Computed values

ScHf2NbC3N (Pmma) by the RPA on the rivals' mixture (on r2SCAN's orbitals) -> ΔE_RPA relative to the competing phase mixture 42 meV atom⁻¹
SrCa3Se2S2 (I4/mmm) by the RPA on the rivals' mixture (on r2SCAN's orbitals) -> ΔE_RPA relative to the competing phase mixture 39 meV atom⁻¹
FeB3 (P2_1/m) by the RPA on the rivals' mixture (on r2SCAN's orbitals) -> ΔE_RPA relative to the competing phase mixture 46 meV atom⁻¹
Nb11VB23H (P1) by the RPA on the rivals' mixture (on r2SCAN's orbitals) -> ΔE_RPA relative to the competing phase mixture 22 meV atom⁻¹
Zr2Si2AsTe (P4/nmm) by the RPA on the rivals' mixture (on r2SCAN's orbitals) -> ΔE_RPA relative to the competing phase mixture 32 meV atom⁻¹
MgBe2Te3 (Cmc2_1) by the RPA on the rivals' mixture (on r2SCAN's orbitals) -> ΔE_RPA relative to the competing phase mixture 36 meV atom⁻¹
BaSiC3 (P6/mmm) by the RPA on the rivals' mixture (on r2SCAN's orbitals) -> ΔE_RPA relative to the competing phase mixture 42 meV atom⁻¹
epsilon1-Cu3Ge (Pmmn) by the RPA on the rivals' mixture (on r2SCAN's orbitals) -> ΔE_RPA relative to the competing phase mixture -19 meV atom⁻¹
Sc6WN8 (Fm-3m) by the RPA on the rivals' mixture (on r2SCAN's orbitals) -> ΔE_RPA relative to the competing phase mixture 60 meV atom⁻¹